Computed values

Crystal, Space group, System, Functional, Workfunction [eV]
hexagonal NbCr2, #194, "(10-10) facet, film thickness 4.2 Å", r2SCAN meta-GGA, 4.23
monoclinic W5Mo, #12, "(110) facet, film thickness 12.0 Å", r2SCAN+SOC, 4.11
tetragonal Ti2Ni, #140, "(100) facet, film thickness 11.9 Å", HSE06 hybrid DFT, 3.20
Fe2Pd6Ag, -, "(001)-oriented film, thickness ≈ 8 Å, indices referred to the ordered cell", HSE06 hybrid DFT, 4.12
monoclinic Ca3Pd2Au7, #12, "(100) facet, film thickness 9.0 Å", MS0, 3.92
tetragonal Y4BiTe3, #139, "(100) facet, film thickness 6.1 Å", r2SCAN meta-GGA, 3.38
rhombohedral Hf5N4, #166, "(10-11) facet, film thickness 11.0 Å", r2SCAN meta-GGA, 3.87
Ag4Zn5Al, P4/mmm, "(110) surface, 3.9 Å film", DFT-LDA, 4.59
trigonal HfTaGaC, #164, "(10-10) facet, film thickness 13.7 Å", HSE12s, 3.98
orthorhombic ZrNiGe, #62, "(001) facet, film thickness 14.6 Å", DFT-LDA, 3.74
TiAl3, -, "(111)-oriented film, about 11 Å thick, with platinum in place of the outermost aluminum", HSE06 hybrid DFT, 4.41
Y2NiZn, P4/mmm, "(110) surface, 7.2 Å film", DFT-LDA, 3.58
SrAgAl2Si, Imm2, "(100) surface, 8.4 Å film", HISS+SOC, 3.74
Fe2Co2Pd, -, "(101) film, about 11 Å thick (on the ordered crystal's own axes), with Mn for the outermost Co", DFT-LDA, 3.91
rhombohedral TaNb2WC4, #160, "(11-20) facet, film thickness 4.7 Å", HSEsol, 4.26
trigonal HfTiAsP, #164, "(11-20) facet, film thickness 5.4 Å", GGA-PBEsol, 4.25